Calculated properties

crystal; symmetry; case; method; remark; result
A15 V3Ni; -; Va_Ni⁰, Ni-rich; DFT-r2SCAN; -; E_form 3.55 eV
Ni3PdSi4; P21/m, monoclinic; isolated As solute atom; DFT-r2SCAN; it replaces Si; "solution energy at the solubility limit 0.70 eV; change in volume on solute incorporation 3.8 Å³ per solute atom"
MgTiF6 (11-20) surface; R-3, rhombohedral; top layer half a plane of F, then half a plane of F and F, from the bulk band edges; DFT-HSE06; -; ionization energy 11.91 eV
GaAl3Sb4 (110) surface; P-43m, cubic; top layer GaAlSb2, then Al2Sb2 and, on the other side, top layer Al2Sb2, then GaAlSb2; r²SCAN+rVV10; -; "mean specific surface energy 0.75 J m⁻²; azimuthally averaged mean surface stress (tensile > 0) 0.5 N/m"
ScI3; R-3, rhombohedral; Te_I; r²SCAN+rVV10 with HSE06 band edges; -; luminescence band width at 300 K for capture of an electron by the defect with charge 0 0.36 eV
ScSiSe3 (0001) surface; R-3, rhombohedral; top layer 3 Se, then Si, from the bulk band edges; r²SCAN+rVV10; -; electron affinity (EA) 4.91 eV
Ba4YMn3O12 (10-11) surface; R-3m, rhombohedral; top layer half a plane of Y, then Ba; DFT-r2SCAN; -; perpendicular relaxation of the outermost yttrium atoms away from the slab's central plane -0.15 Å
m-HfO2; -; (F_i–Ba_Hf) defect complex; DFT-r2SCAN; "Ba_Hf–F_i can rearrange into a lower defect; the host may rearrange around Ba_Hf(0); F_i can rearrange into a lower defect"; Eb for Ba_Hf⁰ + F_i⁻ → (Ba_Hf-F_i)⁻ (> 0 is attractive) 1.77 eV
Pb5Ti5O14; P1, triclinic; N_O, site 1a at 0.8 0.89 0.59; r²SCAN with HSE06 band edges; further charges may be stable; "(+/-) transition level above the valence band 0.58 eV; (+/-) transition level below the conduction band 0.80 eV"
AgCd2InS4 (110) surface; I-42m, tetragonal; top layer Cd2S2, then AgInS2, from the bulk band edges; DFT-HSE06; -; electron affinity (EA) 4.77 eV
wurtz-stannite Cu2FeSiS4 (120) surface; -; top layer CuS, then FeS and CuS; DFT-r2SCAN; -; surface formation energy 0.36 J m⁻²
FeInO2Cl2; Pmm2, orthorhombic; -; r²SCAN+U+rVV10; -; "nearest-neighbour Fe–O distance 2.02 Å; nearest-neighbour In–O distance 2.08 Å; nearest-neighbour Fe–Cl distance 2.40 Å; nearest-neighbour In–Cl distance 2.50 Å"
NiAs-type FeSb; P63/mmc; (10-10) surface, ending in Sb over 2 Fe; DFT-r2SCAN; -; perpendicular relaxation of the outermost antimony atoms away from the slab's central plane -0.08 Å
MnNbF6 (100) surface; Fm-3m, cubic; top layer F, then MnNbF4; r²SCAN+U; -; perpendicular relaxation of the outermost fluorine atoms away from the slab's central plane 0.04 Å
Ba3S2; R-3m, rhombohedral; -; r²SCAN+rVV10; -; "E_exfol 50.2 meV Å⁻²; E_exf per atom 174 meV/atom; exfoliation energy relative to a lower-energy bulk stacking 51.5 meV Å⁻²; monolayer density of states at the Fermi level 0.62 per eV per atom; Φ_monolayer 3.23 eV"
PdF4; Fdd2; interstitial Pd; DFT-HSE06; further charges may be stable; "(2+/+) double donor level above the valence band 1.26 eV; (2+/+) double donor level below the conduction band 1.72 eV; (+/0) donor level above the valence band 1.94 eV; (+/0) donor level below the conduction band 1.03 eV"
CdZnTe2; P-4m2, tetragonal; v_Zn, in the growth that favours it most; r²SCAN+rVV10 with HSE06 band edges; -; defect formation energy at mid-gap 0.65 eV
cubic Y2O3; Ia-3, cubic; (Ge_Y–F_O) defect complex; DFT-r2SCAN; "some electrons of F_O–Ge_Y(-4) may be the host's own; the host may rearrange around F_O–Ge_Y(-4)"; (2-/4-) transition level above the valence band 4.74 eV
La4Co3MnO12; P-1; (001) surface, ending in half a plane of O over 2 Co; DFT-r2SCAN; -; work function Φ 4.71 eV
LaSc0.875Lu0.125O3; Pnma, orthorhombic; disordered solid solution; DFT-r2SCAN; -; "mixing enthalpy 3.5 meV/atom; interaction parameter of mixing Ω_mix 0.158 eV per shared site; ρ 6.11 g/cc; unit-cell volume increase over the Vegard value 0.1 %"
Ba2ZnTeO6 (100) surface; Fm-3m, cubic; top layer half a plane of Ba, then O; DFT-r2SCAN; -; "occupied surface-state energy relative to the VBM 0.32 eV; mean tensile surface stress (τ11 + τ22)/2 2.7 N/m"
CaPdP2O7; Imma, orthorhombic; O_i; DFT-HSE06; further charges may be stable; "(0/-) acceptor level above the valence band 0.67 eV; (0/-) acceptor level below the conduction band 1.71 eV"
SnGe2Si (001) surface; I-42d, tetragonal; top layer 2 Ge, then SnSi, from the bulk band edges; DFT-HSE06; -; electron affinity (EA) 3.75 eV
Ce2NI3; C2/m, monoclinic; -; r²SCAN+rVV10; -; "nearest-neighbour Ce–N distance 2.29 Å; nearest-neighbour Ce–I distance 3.22 Å"